{"formula": "ordered CuS0.25Te0.75", "sg": "P4mm, no. 99", "xc": "vdW-DF-cx", "electronic density of states near the Fermi level (within about 0.2 eV) [states/eV per atom]": 0.571}
{"formula": "Ru5Pt4Mn", "sg": "P4/mmm, no. 123", "case": "fixed Fe5Pt4Mn cell", "xc": "DFT (PBEsol)", "electronic density of states near the Fermi level (within about 0.2 eV) [states/eV per atom]": 1.228}